DFT results

TiRh2Al (space group I4/mmm), neutral Ti vacancy, 32-atom cell
functional: DFT-r2SCAN
largest shift of a host atom: 0.097 Å

cubic Mn₂₃C₆ (space group No. 225), N-on-C substitution, 1 in 6
functional: DFT-PBEsol
remark: doubtful
density of states within about 0.4 eV of the Fermi level: 1.103 states/eV per atom
spin polarisation near the Fermi level: 5.29 %
net spin moment of the cell: 11.17 μB
largest spin moment on one atom: 1.876 μB

cubic InTa₃ (space group No. 223), neutral In-on-Ta antisite defect, 32-atom cell, Ta-rich
functional: DFT-r2SCAN
formation energy: -0.34 eV

Pt₃Co, (111) slab, about 11 Å thick, with Ti for the outermost Co
functional: DFT (LDA)
magnetic moment: 0.39 μB per atom

Sc2PAs (space group P63/mmc), (11-20) surface, 7.5 Å film
functional: DFT-r2SCAN
surface energy: 1.37 J/m²

Fe2Ir (space group C2/m), (110) surface, 5.3 Å film
functional: DFT-r2SCAN
magnetic moment: 2.45 μB per atom

orthorhombic AlCu₄Ca₂Ge₃ (space group No. 21), Fe-on-Cu substitution (site 2 of 3), 1 in 12
functional: DFT-HSE06
substitution energy: 0.15 eV

tetragonal W₂Ti (space group No. 139), (0 0 1) face, 9.5 Å film
functional: rev-vdW-DF2
remark: doubtful: it includes the strain energy of another functional's geometry
surface energy: 4.58 J/m²

LaCoO3 (space group R-3c)
functional: DFT-r2SCAN
lattice constant a: 5.428 Å
lattice constant c: 12.96 Å
density: 7.405 g/cm³
mean distance to the nearest neighbour: 2.024 Å
mean distance from Co to its 6 nearest neighbours: 1.928 Å
measured: a = 5.444, c = 13.096 Å (trigonal perovskite), density = 7.3 g/cm³ (perovskite, from unit-cell volume)

Mo10CuRhAl4 (space group I-42m)
functional: PET-OMAD-S (machine-learned potential)
transverse speed of sound in a polycrystal: 3.458 km/s
elastic Debye temperature: 469.3 K

triclinic Ga₆InP₇ (space group No. 1), Zn-on-Ga substitution (site 2 of 3), 1 in 12
functional: DFT-HSE06
calculated widest gap near the Fermi level: 2.146 eV
calculated gap between filled and empty levels: 0.000 eV

K2Sn3Te5 (space group C2/m), (100) surface, 6.8 Å film
functional: DFT-HSE06
ionization energy: 3.84 eV

hexagonal In₂PAs (space group No. 187), (112̄0) face, 3.9 Å film
functional: DFT-PBEsol
remark: doubtful
density of states within about 0.2 eV of the Fermi level: 0.351 states/eV per atom

monoclinic Ga₄In₄P₇As (space group No. 8)
functional: PET-OMAD-S (machine-learned potential)
bulk modulus: 68 GPa

cubic WMo₃ (space group No. 225)
functional: DFT-r2SCAN
elastic Debye temperature: 437.5 K

trigonal Pt₄TiSe₁₀ (space group No. 164), Bi-on-Pt substitution (site 1 of 2), 1 in 12
functional: GFN1-xTB (tight binding)
density of states within about 0.4 eV of the Fermi level: 0.619 states/eV per atom